{"formula": "ZrN", "sg": "Fm-3m", "case": "copper atoms randomly occupying zirconium lattice sites, 24% of Zr sites, equivalent to 12.0 per 100 total lattice sites", "xc": "GGA-PBEsol", "remark": "the lattice partly rebuilt itself on relaxing; not fully relaxed", "typical spacing from one copper atom to the closest other copper atom [Å]": 2.56, "typical nearest-neighbor distance from Cu to Zr [Å]": 2.75, "typical nearest-neighbor distance from Cu to N [Å]": 1.89, "typical spacing from one zirconium atom to the closest other zirconium atom [Å]": 3.16, "typical nearest-neighbor distance from Zr to N [Å]": 2.17, "typical spacing from one nitrogen atom to the closest other nitrogen atom [Å]": 3.01}